formula; case; method; remark; thermodynamic charge-state transition energy (+1/0) measured from the valence band top of 4H-SiC [eV]
near-interface C_Si in SiO2/4H-SiC (polar faces); depth 2.3 Å in a-SiO2 from interface 2 with the C face (000-1) of 4H-SiC, site with 4 O neighbours; HISS; "one site in one model; includes a wider rearrangement of the stack; the same calculation in HSE06 missed its lab check"; 0.05